Computed values

Crystal; Method; Remark; log10 k at 100 °C (high-pressure limit, k in cm³ molecule⁻¹ s⁻¹); log10 k at 200 °C (high-pressure limit, k in cm³ molecule⁻¹ s⁻¹); log10 k at 300 °C (high-pressure limit, k in cm³ molecule⁻¹ s⁻¹); log10 k at 400 °C (high-pressure limit, k in cm³ molecule⁻¹ s⁻¹)
the gas-phase protolysis In(CH3)3 + HCl → In(CH3)2Cl + CH4; transition-state theory with Eckart tunneling on CCSD(T)//ωB97X-D3(BJ); "the same calculation in ωB97M-V missed its lab check on rates; its basis overbinds saddles with such heavy atoms, so the barrier is probably too low"; -15.3; -14.9; -14.6; -14.4
gas-phase proton-transfer reaction In(CH3)3 + N2H4 → In(NH2NH)(CH3)2 + CH4; transition-state theory with Eckart tunneling on r²SCAN-D4//ωB97X-D3(BJ); the same calculation in ωB97M-V missed its lab check on rates; -20.5; -19.3; -18.4; -17.7